| formula | symmetry | system | method | remark | result | experiment |
|---|---|---|---|---|---|---|
| Sr2IrGa2 | No. 12 | neutral gallium vacancy (9-fold site), pure-element reservoirs, 30-atom supercell | r²SCAN+SOC | doubtful: it includes the strain energy of another functional's geometry | ΔEf 1.4 eV | - |
| InGaSSe | - | silicon replacing gallium in a sheet, 1/9 substitution | r²SCAN | doubtful | work function Φ 4.2 eV | - |
| Bi2Fe4O9 | No. 55 | nitrogen replacing oxygen (site 3 of 4), 1/18 substitution | HSE | not the ground state | calculated largest energy gap near the Fermi level 1.222 eV; calculated energy separation between the highest filled and lowest empty states 1.222 eV; net spin magnetic moment per cell 37 μ_B; largest local magnetic moment (spin contribution) 4.185 μ_B | undoped Bi2Fe4O9 (mullite-type, Pbam): optical gap = 2.13 eV (powder, direct transition, calcined above 873 K, diffuse reflectance) |
| Ta4V3 | No. 191 | neutral antisite tantalum on the vanadium sublattice, 28-atom host supercell, V-rich regime | vdW-DF3-opt2 | doubtful: it includes the strain energy of another functional's geometry | ΔEf 0.3 eV | - |
| PdPtNiTe6 | No. 149 | - | GGA-PBEsol | - | density of states N(E) averaged over approximately EF ± 0.4 eV 0.473 states/eV per atom; energy of mixing ΔE_mix (reference states: Pd2NiTe6 and Pt2NiTe6, both in space group P-31m) 1.188 meV atom⁻¹ | - |
| CaPd2PAs | I4mm | Bi substituting for As, 1 in 9 | r²SCAN | - | unit-cell edge length a 4.244 angstrom; c 10.06 angstrom; average distance from the impurity site to the 5 nearest atoms 2.758 angstrom; relative variation of the volume per atom 1.957 % | - |
| Fe5Sn3 | No. 65 | - | BEEF-vdW | - | calculated band-gap energy 0.0 eV | - |
| CoAuSn6 | No. 148 | platinum replacing gold, 1/4 substitution | optB88-vdW | doubtful: it includes the strain energy of another functional's geometry | substitution energy -0.4 eV | - |
| Mg2ZrAgAuGa2 | No. 10 | - | LDA | doubtful | 589 nm extinction coefficient 2.829 | - |
| CdZn5S2Se4 | No. 1 | iron replacing zinc (site 5 of 5), 1/10 substitution | r²SCAN | - | unit-cell edge length a 3.992 angstrom; lattice parameter b 6.940 angstrom; c 10.55 angstrom; average distance from the impurity site to the 4 nearest atoms 2.433 angstrom; relative variation of the volume per atom 0.100 % | - |
| TiTaNi2AlSi3 | No. 25 | - | MACE-MPA-0 (machine-learned potential) | - | formation energy from the elements -0.4 eV/atom | - |
| Cu3Sn | I4/mmm | (100) surface, 5.7 Å film | GGA-PBEsol | - | surface energy σ 1.3 J/m^2 | - |
| NaMgIrH6 | No. 216 | gold replacing magnesium, 1/4 substitution | HSE | - | calculated largest energy gap near the Fermi level 3.525 eV; calculated energy separation between the highest filled and lowest empty states 0.000 eV; net spin magnetic moment per cell 1 μ_B; largest local magnetic moment (spin contribution) 0.248 μ_B | - |
| MoPt3Pd3 | - | (0001) film, about 9 Å thick (on the ordered crystal's own axes), with Au for the outermost Pd | HSE | - | work function Φ 5.2 eV | - |
| In4S3Se3 | No. 5 | - | PET-MAD-S 1.6 (machine-learned potential) | - | formation energy from the elements -0.7 eV/atom | - |
| NbSnSe4 | No. 12 | freestanding sheet, 2 layers thick | LDA+SOC | - | calculated band-gap energy 0.0 eV | - |
| ZrWN2 | No. 174 | hafnium replacing zirconium (3-fold site), 16.7% Hf doping | GGA-PBEsol | - | density of states N(E) averaged over approximately EF ± 0.4 eV 0.164 states/eV per atom | - |
| Ti6In2N | No. 123 | - | r²SCAN | - | density of states N(E) averaged over approximately EF ± 0.4 eV 1.077 states/eV per atom | - |
| ZrNb2Co4Ge4 | No. 71 | - | r²SCAN | - | average distance between Zr and its 6 nearest neighbours 2.728 angstrom | - |
| Pb7S3Se4 | No. 8 | - | r²SCAN | - | calculated largest energy gap near the Fermi level 0.654 eV; calculated energy separation between the highest filled and lowest empty states 0.654 eV | - |
| La2Sc2Bi2P | No. 139 | antimony replacing bismuth, 1/10 substitution | r²SCAN | - | substitution energy -0.4 eV | - |
| Ba2Mg6Sn3 | P-62m | (10-10) surface, 7.6 Å film | GGA-PBEsol | - | density of states N(E) averaged over approximately EF ± 0.2 eV 0.372 states/eV per atom | - |
| CdAs2 | No. 98 | vanadium replacing cadmium, 1/16 substitution | HSE | - | calculated energy separation between the highest filled and lowest empty states 0.906 eV; net spin magnetic moment per cell 3 μ_B; largest local magnetic moment (spin contribution) 2.659 μ_B | - |
| Ba2GaAsP | No. 59 | - | GGA-PBEsol | - | frequency of the lowest Γ-point optical mode (negative values denote imaginary frequencies) 46.57 1/cm | - |